LAK on r²SCAN geometries run on amorphous InGaZnO4, O atom (bonded to 1 In, 1 Ga and 1 Zn; 2.91 Å from the defect) at an O vacancy holding two H (charge 0; as two H on metals; the missing O was bonded to 1 Ga and 2 Zn; nearest metals Zn at 1.5 Å, Zn at 2.7 Å, Zn at 2.8 Å, Zn at 3.5 Å and Ga at 3.5 Å) (remark: such values missed their lab check; a learned potential made the glass; the structure isn't a minimum in HSE06; includes a lasting rearrangement of the glass) finished: electric quadrupole coupling constant C_Q of the O-17 nucleus = 4.68 MHz